DFT results

CuHg₂GaTe₄ (Cm), in the unit cell of CuHg₂InTe₄ by MACE-MPA-0 (machine-learned potential) → softest optical mode frequency at q = 0 (negative if unstable) 25.09 cm⁻¹
Ti2WIn (P4/mmm) by r2SCAN meta-GGA → softest optical mode frequency at q = 0 (negative if unstable) 121.4 cm⁻¹
BaSrAlGe (Amm2) by HSE06 hybrid DFT → softest optical mode frequency at q = 0 (negative if unstable) 80.37 cm⁻¹
Ca2HgO2Cl2 (C2/m) by DFT-LDA → softest optical mode frequency at q = 0 (negative if unstable) 94.54 cm⁻¹
Zr₂S₃Te (P3m1) by rev-vdW-DF2 → softest optical mode frequency at q = 0 (negative if unstable) 29.97 cm⁻¹
Nb₂MoPt (Fm3̄m) by SevenNet-l3i5 (machine-learned potential) → softest optical mode frequency at q = 0 (negative if unstable) 51.94 cm⁻¹
Ba₂LaTaO₆ (R3̄), (0001)-plane biaxial strain: -2% by GGA-PBEsol → softest optical mode frequency at q = 0 (negative if unstable) -61.71 cm⁻¹, orientationally averaged electronic relative permittivity ε_r,∞ 4.736, n_avg (long-wavelength limit, mean over directions) 2.176, Δn (n_e − n_o) -0.028
K₂NaTa₃O₉ (P3̄m1) by GGA-PBEsol → softest optical mode frequency at q = 0 (negative if unstable) 28.08 cm⁻¹, orientationally averaged electronic relative permittivity ε_r,∞ 5.370, n_avg (long-wavelength limit, mean over directions) 2.317, Δn (n_e − n_o) -0.001
Ti₂NAs (P6₃/mmc) by HSE06 hybrid DFT → softest optical mode frequency at q = 0 (negative if unstable) 131.4 cm⁻¹
Sn₃ZnO₄ (Amm2) by MACE-MPA-0+D3(BJ) (machine-learned potential) → softest optical mode frequency at q = 0 (negative if unstable) 54.72 cm⁻¹
Fe₃CoNi₂ (P4/mmm) by MACE-MPA-0 (machine-learned potential) → softest optical mode frequency at q = 0 (negative if unstable) 91.81 cm⁻¹
Sr₂AuAs (Fm3̄m) by r2SCAN meta-GGA → softest optical mode frequency at q = 0 (negative if unstable) 64.77 cm⁻¹
MgAlSiN₃ (P2₁) by r2SCAN meta-GGA → softest optical mode frequency at q = 0 (negative if unstable) 245.6 cm⁻¹
Nb₆MoW₃ (Amm2) by HSE06 hybrid DFT → softest optical mode frequency at q = 0 (negative if unstable) 68.79 cm⁻¹
CuO (P4₂/mmc), uniaxial strain ∥ [100]: -1.6% by DFT-LDA → softest optical mode frequency at q = 0 (negative if unstable) 178.5 cm⁻¹
HfNi₅ (Cmmm) by GGA-PBEsol → softest optical mode frequency at q = 0 (negative if unstable) 130.1 cm⁻¹